Crystal  System  Functional  Remark  Result
clean NiSi(010) surface (indexed in Pnma with b as the shortest axis)  C atom (in C2H3O; bonded to O and C, and to Si and Ni of the surface) of reacted acetic acid (split into C2H3O (on Ni and Si) and OH (on Si)), adsorbate coverage of 0.89 per nm²  RPBE ΔSCF on r²SCAN+rVV10 geometries  its lab check passed, but had no case like this; the thin slab distorts; the surface is metastable, as it has a lower form; other products may be lower  C 1s core-level binding energy (CLBE, Fermi-level reference, aligned to one measured peak) 284.37 eV
gaseous N,N'-dimethyl-2,4-pentanediimine (enamine) (Hnacnac)  C atom (bonded to N and 2 C; C-N 1.34 Å, C-C 1.38 to 1.50 Å), isolated, in vacuum  r²SCAN ΔSCF on r²SCAN+rVV10 geometries  -  E_B(C 1s) (E_vac = 0, calibrated to one experimental line) 291.04 eV; C 1s core-level shift with respect to C bound to 4 H atoms in gaseous CH4 0.20 eV; initial-state contribution to the C 1s core-level shift relative to C bonded to 4 H in gas-phase CH4 1.74 eV; final-state contribution to the C 1s core-level shift relative to C bonded to 4 H in gas-phase CH4 -1.54 eV
Ru(0001)-(2×2) with 0.25 ML of O in hcp sites  C atom (in C2H6N; bonded to 3 H and N; C-N 1.47 Å) of the adsorbed product of the step Ti(NMe2)4 → Ti(NMe2)3* + NMe2*, adsorbate coverage of 0.99 per nm²  r²SCAN ΔSCF on r²SCAN+rVV10 geometries  its lab check passed, but had no case like this; the product may have lower forms  C 1s core-level binding energy (CLBE, Fermi-level reference, aligned to one measured peak) 285.29 eV
bare RuAl(110) surface  C atom (in C5H16NSi2; bonded to 3 H and Si; one of 5 alike) of reacted SiMe3(NHSiMe3) (split into C5H16NSi2 (on Ru) and CH3 (on Ru)), adsorbate coverage of 1.00 per nm²  PBEsol ΔSCF on r²SCAN+rVV10 geometries  its lab check passed, but had no case like this; other products may be lower  C 1s core-level binding energy (CLBE, Fermi-level reference, aligned to one measured peak) 284.11 eV
α-cristobalite SiO2(101) surface with 4.9 single silanol groups per nm²  C atom (in C2HO3Ru; bonded to O and Ru; one of 2 alike) of the adsorbed product of the step O-Ru(C5H5)(CO)2* + H2O → O-Ru(OH)(CO)2* + CpH (earlier: RuCpEt(CO)2 binds at O-H and loses Et as C2H6), adsorbate coverage of 0.61 per nm²  r²SCAN ΔSCF on r²SCAN+rVV10 geometries  its lab check passed, but had no case like this; the product may have lower forms; less sure, as electrons probably drifted into a level that the hole pulls down  C 1s core ionization energy (relative to the vacuum level of the surface with no adsorbate, calibrated using one experimental peak) 294.04 eV
hydroxylated anatase TiO2(001) surface (4.7 terminal OH/nm²)  C atom (in C4H12N, which has no bond to the surface; bonded to 2 H, N and C) of reacted BuNH2 (turned into C4H12N (with H from the slab, with no bond to the surface)), adsorbate coverage of 0.78 per nm²  PBEsol ΔSCF on r²SCAN+rVV10 geometries  the real surface's full reconstruction is left out; other products may be lower  C 1s core ionization energy (relative to the vacuum level of the surface with no adsorbate, calibrated using one experimental peak) 292.15 eV
0.5 ML O(3-fold hollow)/Mo(110)-(2×1)  C atom (bonded to H, O and C, and to 2 Mo of the surface) of intact adsorbed MeCHO, adsorbate coverage of 0.89 per nm²  PBEsol ΔSCF on r²SCAN+rVV10 geometries  -  C 1s core-level binding energy (CLBE, Fermi-level reference, aligned to one measured peak) 285.10 eV
4H-SiC(0001) surface whose top silicon atoms each carry one chemisorbed OH  C atom (in C5H9N2, which has no bond to the surface; bonded to H and 2 N) of reacted 1,3-dimethylimidazol-2-ylidene (turned into C5H9N2 (with H from the slab, with no bond to the surface)), adsorbate coverage of 1.02 per nm²  r²SCAN ΔSCF on r²SCAN+rVV10 geometries  an idealized termination; other products may be lower  C 1s core ionization energy (relative to the vacuum level of the surface with no adsorbate, calibrated using one experimental peak) 292.57 eV; C 1s core-level shift with respect to the substrate line 4.92 eV; initial-state part of BE(C 1s) − BE(substrate C 1s) 3.63 eV; final-state relaxation term in BE(C 1s) − BE(substrate C 1s) 1.29 eV
bare (110)-oriented tungsten surface  C atom (in C2H6N; bonded to 3 H and N; one of 2 alike) of reacted Ta(NMe2)5 (split into C8H24N4Ta (on W) and C2H6N (on W)), adsorbate coverage of 0.88 per nm²  r²SCAN ΔSCF on r²SCAN+rVV10 geometries  its lab check passed, but had no case like this; other products may be lower  C 1s core-level binding energy (CLBE, Fermi-level reference, aligned to one measured peak) 285.65 eV
bare (111)-oriented iridium surface  C atom (in C2H5; bonded to 2 H and C, and to Ir of the surface) of reacted ZnEt2 (split into C2H5Zn (on Ir) and C2H5 (on Ir)), adsorbate coverage of 0.98 per nm²  RPBE ΔSCF on r²SCAN+rVV10 geometries  its lab check passed, but had no case like this; other products may be lower  C 1s core-level binding energy (CLBE, Fermi-level reference, aligned to one measured peak) 282.96 eV
pristine α-Al2O3(0001)  C atom (in C2H6N; bonded to 3 H and N; one of 2 alike) of the adsorbed product of the step SiMe3(NMe2) → SiMe3* + NMe2*, adsorbate coverage of 0.73 per nm²  PBEsol ΔSCF on r²SCAN+rVV10 geometries  its lab check passed, but had no case like this; the product may have lower forms  C 1s core ionization energy (relative to the vacuum level of the surface with no adsorbate, calibrated using one experimental peak) 289.31 eV
bare GaAs(110) surface  C atom (in C2H6N; bonded to 3 H and N; one of 2 alike) of the adsorbed product of the step SiMe3(NMe2) → SiMe3* + NMe2*, adsorbate coverage of 0.74 per nm²  HSE06 ΔSCF on r²SCAN+rVV10 geometries  its lab check passed, but had no case like this; the product may have lower forms  C 1s core ionization energy (relative to the vacuum level of the surface with no adsorbate, calibrated using one experimental peak) 289.69 eV
gaseous (tert-butylimido)tris(diethylamido)niobium (Nb(NtBu)(NEt2)3)  C atom (bonded to N and 3 C), isolated, in vacuum  r²SCAN ΔSCF on r²SCAN+rVV10 geometries  its lab check passed, but lacked some of these elements  E_B(C 1s) (E_vac = 0, calibrated to one experimental line) 290.82 eV; C 1s core-level shift with respect to C bound to 4 H atoms in gaseous CH4 -0.02 eV; initial-state contribution to the C 1s core-level shift relative to C bonded to 4 H in gas-phase CH4 1.54 eV; final-state contribution to the C 1s core-level shift relative to C bonded to 4 H in gas-phase CH4 -1.56 eV
β-Si3N4(0001) (6.0 NH2/nm², 6.0 NH/nm²)  C atom (in C5H7O2, which has no bond to the surface; bonded to O and 2 C; one of 2 alike) of reacted acetylacetone (enol) (split into C5H7O2 (with no bond to the surface) and H (on N)), adsorbate coverage of 0.67 per nm²  HSE06 ΔSCF on r²SCAN+rVV10 geometries  its lab check passed, but had no case like this; other products may be lower  C 1s core ionization energy (relative to the vacuum level of the surface with no adsorbate, calibrated using one experimental peak) 290.62 eV
bare Si(100), with buckled dimers (p(2×2))  C atom (in C5MoO5; bonded to O and Mo; one of 5 alike) of reacted Mo(CO)6 (split into C5MoO5 (on Si) and CO (on Si)), coverage 0.85 per nm²  r²SCAN ΔSCF on r²SCAN+rVV10 geometries  its lab check passed, but had no case like this; other products may be lower; less sure, as electrons probably drifted into a level that the hole pulls down  C 1s core ionization energy (relative to the vacuum level of the surface with no adsorbate, calibrated using one experimental peak) 291.82 eV
bare AlN(10-10) surface  C atom (in C4H13N2Si; bonded to 3 H and N; one of 4 alike) of reacted SiH(NMe2)3 (split into C4H13N2Si (on Al and N) and C2H6N (on Al)), adsorbate coverage of 1.08 per nm²  HSE06 ΔSCF on r²SCAN+rVV10 geometries  its lab check passed, but had no case like this; other products may be lower  C 1s core ionization energy (relative to the vacuum level of the surface with no adsorbate, calibrated using one experimental peak) 290.90 eV
a-InGaZnO4 (6.9 OH/nm²)  C atom (in a molecule with no bond to the surface; bonded to 3 H and Si; one of 6 alike) of intact adsorbed SiMe3(NHSiMe3), adsorbate coverage of 0.86 per nm²  PBEsol ΔSCF on r²SCAN+rVV10 geometries  its lab check passed, but had no case like this; one small patch, and a learned potential made the glass; the surface is metastable, as it has a lower form  C 1s core ionization energy (relative to the vacuum level of the surface with no adsorbate, calibrated using one experimental peak) 289.25 eV
gaseous dicarbonyl(cyclopentadienyl)(ethyl)ruthenium (RuCpEt(CO)2)  C atom (bonded to 2 H, C and Ru), isolated molecule  PBEsol ΔSCF on r²SCAN+rVV10 geometries  its lab check passed, but lacked some of these elements  E_B(C 1s) (E_vac = 0, calibrated to one experimental line) 289.60 eV; C 1s core-level shift with respect to C bound to 4 H atoms in gaseous CH4 -1.24 eV
bare TiN(100) surface  C atom (in C3H7Cl2Si; bonded to 3 H and C) of reacted Si(nPr)Cl3 (split into C3H7Cl2Si (on Ti) and Cl (on Ti)), adsorbate coverage of 0.86 per nm²  RPBE ΔSCF on r²SCAN+rVV10 geometries  its lab check passed, but had no case like this; other products may be lower  C 1s core-level binding energy (CLBE, Fermi-level reference, aligned to one measured peak) 285.32 eV
p(2×2) asymmetric-dimer reconstruction of clean Ge(100)  C atom (in C2H6Ga; bonded to 3 H and Ga; one of 2 alike) of reacted GaMe3 (split into C2H6Ga (on Ge) and CH3 (on Ge)), adsorbate coverage of 0.78 per nm²  PBEsol ΔSCF on r²SCAN+rVV10 geometries  its lab check passed, but had no case like this; other products may be lower  C 1s core ionization energy (relative to the vacuum level of the surface with no adsorbate, calibrated using one experimental peak) 288.67 eV
gaseous tris(dimethylamino)(methyl)silane (SiMe(NMe2)3)  C atom (bonded to 3 H and N; one of 6 alike), isolated molecule  PBEsol ΔSCF on r²SCAN+rVV10 geometries  -  E_B(C 1s) (E_vac = 0, calibrated to one experimental line) 291.03 eV; C 1s core-level shift with respect to C bound to 4 H atoms in gaseous CH4 0.19 eV
bare, unpassivated (001) surface of the C54 polymorph of TiSi2  C atom (in C6H7; bonded to 3 C, and to Ti of the surface) of reacted Pt(MeCp)Me3 (split into C3H9Pt (on Si and Ti) and C6H7 (on Ti)), adsorbate coverage of 0.64 per nm²  RPBE ΔSCF on r²SCAN+rVV10 geometries  its lab check passed, but had no case like this; the thin slab distorts; the surface is metastable, as it has a lower form; other products may be lower  C 1s core-level binding energy (CLBE, Fermi-level reference, aligned to one measured peak) 284.65 eV
gaseous tris(ethylcyclopentadienyl)yttrium (Y(EtCp)3)  C atom (bonded to 3 C and Y; one of 3 alike), isolated molecule  PBEsol ΔSCF on r²SCAN+rVV10 geometries  its lab check passed, but lacked some of these elements  E_B(C 1s) (E_vac = 0, calibrated to one experimental line) 289.68 eV; C 1s core-level shift with respect to C bound to 4 H atoms in gaseous CH4 -1.16 eV
bare (111)-oriented rhodium surface  C atom (in CH3Ga; bonded to 3 H and Ga) of reacted GaMe3 (split into CH3Ga (on Rh) and 2 × CH3 (on Rh)), adsorbate coverage of 1.01 per nm²  PBEsol ΔSCF on r²SCAN+rVV10 geometries  its lab check passed, but had no case like this; other products may be lower  C 1s core-level binding energy (CLBE, Fermi-level reference, aligned to one measured peak) 283.84 eV
hydroxylated monoclinic HfO2(-111) surface (2.3 terminal OH/nm², 2.3 bridging OH/nm²)  C atom (bonded to 3 C and Ru; one of 2 alike) of intact adsorbed tricarbonyl(2,3-dimethylbutadiene)ruthenium, adsorbate coverage of 0.76 per nm²  HSE06 ΔSCF on r²SCAN+rVV10 geometries  its lab check passed, but had no case like this  C 1s core ionization energy (relative to the vacuum level of the surface with no adsorbate, calibrated using one experimental peak) 290.94 eV
bare GaN(10-10) surface  C atom (bonded to 3 H and C) of intact adsorbed EtOH, adsorbate coverage of 1.01 per nm²  HSE06 ΔSCF on r²SCAN+rVV10 geometries  its lab check passed, but had no case like this; at best metastable, as a reacted form is lower  C 1s core ionization energy (relative to the vacuum level of the surface with no adsorbate, calibrated using one experimental peak) 290.06 eV
bare (111)-oriented copper surface  C atom (bonded to 3 C, and to Cu of the surface) of intact adsorbed benzaldehyde, adsorbate coverage of 1.14 per nm²  PBEsol ΔSCF on r²SCAN+rVV10 geometries  its lab check passed, but had no case like this  C 1s core-level binding energy (CLBE, Fermi-level reference, aligned to one measured peak) 284.65 eV